ZrRuZnIn [F-43m] by r2SCAN => mean atomic volume 17.3 Å³/atom
ordered CdS0.8Se0.2 [R3m, No. 160], at 4 GPa by HSE06 => mean atomic volume 24.6 Å³/atom